According to r2SCAN+rVV10 + harmonic transition-state theory on rescaled rev-vdW-DF2 geometries and vibrations, outward diffusion of O at the TiN(100) surface (1.4 O/nm², most stable site at 2.15–4.3 Å depth → most stable site at depth ≤ 2.15 Å) (remark: not checked against measurements) has a decimal logarithm of the rate constant k in reciprocal seconds at 200 °C of -9.7, a decimal logarithm of the rate constant k in reciprocal seconds at 300 °C of -5.7 and a decimal logarithm of the rate constant k in reciprocal seconds at 400 °C of -2.9.
According to DFT-r2SCAN, an O atom (bonded to 3 Ga; 2.94 Å from the defect) at an O vacancy (charge 0; the missing O was bonded to 1 In and 2 Ga; nearest metals Ga at 1.6 Å, Ga at 2.1 Å, In at 2.2 Å, Ga at 3.0 Å and Ga at 3.3 Å) in amorphous In-Ga oxide (In:Ga = 1:5) (remark: such values missed their lab check; a learned potential made the glass) has a NQCC C_Q for ¹⁷O of 5.21 MHz and a η<sub>Q</sub> of 0.23.
According to harmonic transition-state theory on optB88-vdW//rev-vdW-DF2, the reaction HfBr4* + Si* → HfBr3* + SiBr* on Si-terminated HfSi(210) (axes b < c < a) (remark: the same calculation in rev-vdW-DF2 missed its lab check on barriers) has a log10 of the forward rate constant in s⁻¹ at 200 °C, per site at unit coverages of -1.7, a log10 of the forward rate constant in s⁻¹ at 300 °C, per site at unit coverages of 0.8, a log10 of the forward rate constant in s⁻¹ at 400 °C, per site at unit coverages of 2.5 and a log10 of the reverse reaction rate per site in s⁻¹ at unit coverages and 300 °C of 3.3.
According to r2SCAN+rVV10//rev-vdW-DF2, the reaction CH3CH(CH3)CH(CH3)CH3* → CH3CH(CH3)C(CH3)CH3* + H* on Al/Ru-terminated RuAl(110) (remark: the same calculation in rev-vdW-DF2 missed its lab check; the slab's lower magnetic state isn't used) has an activation barrier relative to the adsorbed reactant of 0.96 eV and a transition-state level on the energy profile, with the gas-phase reactant as zero of 0.08 eV.